Crystal; Space group; Case; expt.; Method; Remark; Result
rhombohedral GeSb2STe3; R3m, no. 160; nanosheet, 1L nanosheet; -; rev-vdW-DF2; -; "mean NN distance 2.887 Å; thickness between the outermost atoms 10.93 Å; lattice constant a 4.147 Å"
cubic KI (potassium iodide); Pm-3m, no. 221; (110) face, t_film = 9.2 Å; KI (Fm-3m): ionisation energy = 7.3 eV (photoemission threshold); PBE+SOC; -; ionisation energy 4.52 eV
delta-Pd2Al3; P-3m1; Au substituting for Pd, 1 in 12; -; PBE; -; "lattice constant a 4.247 Å; c lattice constant 5.238 Å; ⟨dNN⟩ (dopant site, 11-fold coordination) 2.767 Å; relative variation of the volume per atom 0.711 %"
GaSb (gallium(III) antimonide); -; slab model of the (10-10) surface, ~11 Å thick, outermost Sb replaced by P; -; PBEsol; -; "mean NN distance 2.489 Å; thickness between the outermost atoms 8.400 Å; nearest-neighbour separation between a substitutional atom and the host film 2.268 Å"
Ru (elemental ruthenium); -; slab model of the (0001) surface, ~13 Å thick, outermost Ru replaced by Fe; -; r2SCAN; -; "density of electronic states g(E) within roughly 0.2 eV on either side of the Fermi level 1.273 states/eV per atom; degree of spin polarisation around EF -33.82 %; largest local magnetic moment (spin contribution) 3.023 Bohr magnetons"
hexagonal PtMg2Si; P6_3/mmc, no. 194; (10-10) face, t_film = 3.7 Å; -; PBEsol; -; density of electronic states g(E) within roughly 0.2 eV on either side of the Fermi level 0.490 states/eV per atom
cubic Pa3Sb4; I-43d, no. 220; zirconium incorporated on the protactinium sublattice, 16.7% Zr-doped; -; LAK; doubtful: the result may have an error that comes from the set-up or the analysis; density of electronic states g(E) within roughly 0.4 eV on either side of the Fermi level 1.814 states/eV per atom
hexagonal PbGaY; P-62m, no. 189; (10-10) face, t_film = 19.9 Å; -; PBEsol; -; "mean NN distance 2.846 Å; film thickness (nucleus to nucleus) 17.84 Å; shortest interatomic distance 2.769 Å"
alpha-molybdenum(IV) telluride; -; nanosheet, 3L; MoTe2 (P63/mmc): ionisation energy = 4.9 eV ((0001) face, photoemission); LDA; -; ionisation energy 4.98 eV
trigonal Cd2BaCTe; P3m1, no. 156; bromine incorporated on the tellurium sublattice, 1 out of 6; -; PBE; -; substitution energy -0.34 eV
trigonal Ni2Pt2GeSi; P3m1, no. 156; (11-20) face, t_film = 7.8 Å; -; SevenNet-l3i5 (machine-learned potential); -; surface energy 1.36 J/m²
trigonal C2Si; P3m1, no. 156; (11-20) face, t_film = 8.8 Å; -; SCAN; doubtful: it includes the strain energy of another functional's geometry; surface energy 2.34 J/m²
Hf4Se3STe4; -; sheet; -; HSE06; doubtful: the step to a band edge, which was taken from another method's bands, may not hold here; ionisation energy 4.98 eV
alpha-gallium sesquioxide; -; -; smallest direct gap = 5.32 eV (corundum); optB86b-vdW; -; calculated smallest direct gap 3.020 eV
HfZrTiN3; P3m1; neutral Hf vacancy, 24-atom cell; -; PBEsol; -; density of electronic states g(E) within roughly 0.4 eV on either side of the Fermi level 0.315 states/eV per atom
triclinic In5AlP2As3Sb; P1, no. 1; neutral vacancy on the phosphorus sublattice (next to 1 Al and 3 In), 36-atom cell, chemical potentials of the pure elements; -; PET-OMat-S (machine-learned potential); -; energy of formation 2.48 eV